intermetallic YTi2Ru3 (space group P4/mmm); PBEsol; bulk modulus 185 GPa